Calculated properties

CoSeO3·H2O (P21/c); HSE06; maximum absolute local magnetic moment on Co (atomic-sphere integration): 2.62 μ_B
Sr5Ca3Mn7TiO24 (Cm); HSE06; maximum absolute local magnetic moment on Mn (atomic-sphere integration): 2.55 μ_B
K2CeMnO4 (P2/m); HSE06; maximum absolute local magnetic moment on Mn (atomic-sphere integration): 4.31 μ_B
Co2(AsO4)(OH) (Pnnm); HSE06; maximum absolute local magnetic moment on Co (atomic-sphere integration): 2.63 μ_B
RbTlFe2I8 (C2/m); HSE06; maximum absolute local magnetic moment on Fe (atomic-sphere integration): 3.88 μ_B; maximum absolute local magnetic moment on I (atomic-sphere integration): 0.13 μ_B
BaCu3Mn4O12 (Im-3); HSE06; maximum absolute local magnetic moment on Mn (atomic-sphere integration): 2.77 μ_B; maximum absolute local magnetic moment on Cu (atomic-sphere integration): 0.75 μ_B; maximum absolute local magnetic moment on O (atomic-sphere integration): 0.10 μ_B
AgFeSi2O6 (C2/c); HSE06; maximum absolute local magnetic moment on Fe (atomic-sphere integration): 4.04 μ_B; maximum absolute local magnetic moment on O (atomic-sphere integration): 0.10 μ_B
CeAgBr6 (P-1); HSE06; maximum absolute local magnetic moment on Ag (atomic-sphere integration): 0.27 μ_B; maximum absolute local magnetic moment on Br (atomic-sphere integration): 0.12 μ_B
Ce6NbO12 (R-3); HSE06; maximum absolute local magnetic moment on Ce (atomic-sphere integration): 0.78 μ_B
K2OsCOBr5 (Pnma); HSE06; maximum absolute local magnetic moment on Os (atomic-sphere integration): 0.45 μ_B
CsBa(O2)2 (I41/amd); HSE06; maximum absolute local magnetic moment on O (atomic-sphere integration): 0.18 μ_B
K2WBr6 (I4/m); HSE06; maximum absolute local magnetic moment on W (atomic-sphere integration): 1.34 μ_B
NiTaO4 (P2/c); HSE06; maximum absolute local magnetic moment on Ni (atomic-sphere integration): 0.93 μ_B
CaSnVO5 (C2/c); HSE06; maximum absolute local magnetic moment on V (atomic-sphere integration): 0.72 μ_B
AuIr5S8 (F-43m); HSE06; maximum absolute local magnetic moment on Ir (atomic-sphere integration): 0.94 μ_B
Cu(C3H4O3N)2·2H2O (P-1); HSE06; maximum absolute local magnetic moment on Cu (atomic-sphere integration): 0.76 μ_B
LiNiF4 (P21/c); HSE06; maximum absolute local magnetic moment on Ni (atomic-sphere integration): 0.90 μ_B
Cs4PaSe4 (I-42m); HSE06; maximum absolute local magnetic moment on Pa (atomic-sphere integration): 0.82 μ_B
C7H8ClCuN3O2 (P-1); HSE06; maximum absolute local magnetic moment on Cu (atomic-sphere integration): 0.71 μ_B
MnCl2·H2O (Pnma); HSE06; maximum absolute local magnetic moment on Mn (atomic-sphere integration): 4.19 μ_B
CsMnRhCl6 (P312); HSE06; maximum absolute local magnetic moment on Mn (atomic-sphere integration): 4.49 μ_B
pyroxmangite (MnSiO3); HSE06; maximum absolute local magnetic moment on Mn (atomic-sphere integration): 4.27 μ_B
Mg2CrWO6 (P21/c); HSE06; maximum absolute local magnetic moment on Cr (atomic-sphere integration): 2.51 μ_B; maximum absolute local magnetic moment on W (atomic-sphere integration): 0.43 μ_B
Y2BiFeO7 (Imma); HSE06; maximum absolute local magnetic moment on Fe (atomic-sphere integration): 4.04 μ_B